Calculated properties

BaTi2F10 (C2/c), Y_Ba center, in the growth environment that most promotes this defect | r2SCAN with HSE06 band edges (remark: further charges may be stable) | energy of defect formation with the Fermi level at the gap centre -0.60 eV
VCr3Pt12 (P4/mmm) | r2SCAN with spin–orbit coupling | orbital contribution to the V magnetic moment with spins oriented along the c axis 0.029 μB | V orbital magnetic moment (spin quantization axis along [110]) 0.036 μB
RbYO2 (R-3m), Rb_i center, in the growth environment that most promotes this defect | r2SCAN with HSE06 band edges (remark: further charges may be stable) | formation energy at the VBM for charge state +1 0.92 eV
La2Y3N4 (C2/m) | DFT-r2SCAN | plasma energy 2.77 eV | rms band velocity at the Fermi level 5.12 ×10⁵ m/s | bulk resistivity × electron mean free path 34.7 ×10⁻¹⁶ Ω m² | lowest plasma frequency ωp 2.14 eV | maximum plasma energy ħω_p 3.11 eV | resistivity–mean free path product along the best axis 26.1 ×10⁻¹⁶ Ω m²
Hf4IrPd (P4/mcc) | DFT-r2SCAN | EFG Vzz (Hf) 19.2 ×10²¹ V/m² | asymmetry parameter η of the Hf EFG tensor 0.75 | size of the Hf NMR quadrupolar coupling CQ 1567 MHz | highest Hf NQR frequency 316 MHz | EFG Vzz (Ir) -18.4 ×10²¹ V/m² | asymmetry parameter η of the Ir EFG tensor 0.00
ZrTaFeRu (P4mm) | r2SCAN with spin–orbit coupling | magnetic anisotropy constant K -0.039 MJ/m³ | magnetic anisotropy ΔE -0.015 meV per magnetic atom
open-framework Si (Si24) (Cmcm), P_Si center, frac. coords [0, 0.03, 0.09], Wyckoff symbol 8f | r2SCAN with HSE06 band edges (remark: further charges may be stable) | E(+1/0) - E_VBM 1.00 eV | E_CBM - E(+1/0) 0.03 eV [lab value: Si (Fd-3m): defect level above the valence band = 1.056 eV (for P, donor); Si (diamond, Fd-3m): defect level below the conduction band = 0.044 eV (for P, donor)]
TaMoPt2 (P4/mmm) | DFT-r2SCAN | size of the Mo NMR quadrupolar coupling CQ 0.754 MHz | highest Mo NQR frequency 0.226 MHz | EFG Vzz (Pt) -11.2 ×10²¹ V/m² | asymmetry parameter η of the Pt EFG tensor 0.39
infinite-layer CaCuO2 | DFT-r2SCAN | antiferromagnetic-to-paramagnetic transition temperature 257 K
I41/amd YPO4(100) on R-3m Ge4As2Te7(0001) | r2SCAN+rVV10 with HSE06 band edges | VBO (YPO4 relative to Ge4As2Te7) -4.16 eV | CBO (YPO4 relative to Ge4As2Te7) 3.59 eV
Na3NpF8 (I4/mmm) | DFT-r2SCAN | minimum neptunium–fluorine bond distance d_min 2.18 Å | minimum sodium–fluorine bond distance d_min 2.38 Å
CrNiRhPt (Pmmm) | DFT-r2SCAN | EFG Vzz (Pt) 9.67 ×10²¹ V/m² | asymmetry parameter η of the Pt EFG tensor 0.33